At the r2SCAN meta-GGA level, an O atom (bonded to 3 In and 1 Zn; 3.01 Å from the defect) at interstitial H (charge -1; as H on metal; nearest metals In at 1.8 Å, In at 1.9 Å, Zn at 2.7 Å, Zn at 3.0 Å and In at 3.2 Å) in amorphous phase of In-Ga-Zn-O with 2:1:1 cation stoichiometry (remark: such values missed their lab check; a learned potential made the glass; usually not the lowest form at this charge) shows a C_Q(¹⁷O) of -2.61 MHz and an electric field gradient asymmetry parameter of 0.65.